First-principles data

Calculations on NbO$_{3}$Ti in R$\bar{3}$, #148 with r2SCAN+U (remark: the magnetic order is undecided) yield a maximum on-site magnetic moment of 0.33 μ_B, a μ_0M_s of 0.00 T and an energy by which FM order is favored over the best competing order of -3 meV per magnetic atom.
Calculations on the (10-13) surface of YRu2 in P63/mmc with r²SCAN yield a surface energy σ of 2.0 J m-2.
With r²SCAN, we obtain for C$_{3}$Mg$_{5}$Nb$_{2}$O$_{6}$Ti$_{2}$ in P6$_{3}$/mmc, #194 a formation enthalpy of -2.2 eV per atom.
With r²SCAN, we obtain for the (21$\bar{3}$0) surface of LaNi$_{2}$Zn$_{3}$ in P6/mmm, #191 (no spin) a surface energy σ of 1.3 J m-2.
With r²SCAN, we obtain for Bi$_{2}$GeTi$_{4}$ in I4/mcm, #140 (remark: the magnetic order is undecided) a magnetic moment per atom of 0.1 μB per atom.
Calculations on the (010) surface of Ag$_{23}$Br$_{8}$CuS$_{8}$ in Cm, #8 with r²SCAN yield a surface energy σ of 0.3 J m-2.
Calculations on K$_{2}$Se$_{2}$Ta in P6$_{3}$/mmc, #194 with r2SCAN+rVV10 yield an atomic volume of 28 Å³ per atom.
Calculations on AcNi$_{5}$ in P6/mmm, #191 with r²SCAN yield an atomic volume of 15 Å³ per atom.
With r2SCAN+rVV10, we obtain for the (21$\bar{3}$1) surface of ordered In$_{0.5}$Ga$_{0.5}$Te in R3m, #160 (remark: perhaps lowered by a distortion) a surface energy σ of 0.3 J m-2.
Calculations on the (01-12) surface of Ba2NdSbO6 in R-3 with G₀W₀@r2SCAN, with the vacuum from r2SCAN (remark: 4f levels left out) yield an IP (G0W0, most stable surface) of 6.07 eV and a G0W0 electron affinity of -0.27 eV.
With HSE, we obtain for Ag$_{3}$B$_{5}$O$_{9}$ in P2$_{1}$2$_{1}$2$_{1}$, #19 a calculated direct gap E$_{g}$^dir of 3.28 eV.
Calculations on CuO$_{5}$TaTi in Pnma, #62 with r²SCAN yield a formation enthalpy of -2.6 eV per atom.
With r2SCAN+rVV10, we obtain for Mg3NF3 in Pm-3m a formation enthalpy of -2.9 eV per atom.
Calculations on IrO$_{24}$Ti$_{11}$ in P2, #3 with r2SCAN+U yield an atomic volume of 10 Å³ per atom.
With r²SCAN, we obtain for the (010) surface of FeIr$_{2}$W in Cmcm, #63 a work function of 5.0 eV.
With r2SCAN+rVV10, we obtain for silver tetrachloropalladate in Cmce, #64 a calculated E$_{gap}$ of 1.0 eV.
Calculations on Co$_{8}$Fe$_{3}$Si$_{4}$Ti in Pm$\bar{3}$m, #221 with r²SCAN yield a D$_{calc}$ of 7.43 g/cm³, a formation energy ΔE$_{cp}$ relative to the most competing phases of 15 meV per atom, a cohesive energy of 5.17 eV per atom and a N(E$_{F}$) of 0.21 per eV per atom.
Calculations on CrSi$_{8}$Ti$_{2}$V in P3$_{2}$21, #154 with r²SCAN yield an atomic volume of 13 Å³ per atom.
With r2SCAN+D4, we obtain for Sb8Te in R3 a magnetic moment per atom of 0.0 μB per atom.
With r²SCAN, we obtain for CaCeN$_{3}$Ti in C2/c, #15 a modulus of rigidity of 53 GPa and a Young modulus of 135 GPa.
With r²SCAN, we obtain for the (-212) surface of Zr7N8 in P-1 (remark: on (−212), C next to Zr, H to N and Zr) a CH$_{4}$ dissociation barrier relative to the adsorbed molecule at the r2SCAN level of 1.07 eV, a ΔE‡_diss from CH$_{4}$(g) (r²SCAN) of 0.91 eV and a r2SCAN transition-state energy for CH$_{4}$ dissociation of 0.91 eV.
Calculations on Ga$_{2}$Ni$_{3}$Si$_{4}$ in Immm, #71 with r²SCAN yield a formation enthalpy of -0.4 eV per atom.
With r²SCAN, we obtain for NbOs in P4/mmm, #123 a magnetic moment per atom of 0.0 μB per atom.
Calculations on the (001) surface of Cu2NiAl in Pmma with r²SCAN (remark: on (001), next to Cu) yield a ΔE‡_diss from H$_{2}$(g) (r²SCAN) of 0.32 eV, a r2SCAN transition-state energy for H$_{2}$ dissociation of 0.32 eV and a final-state energy for H$_{2}$ dissociation onto adjacent sites (r2SCAN) of -0.72 eV.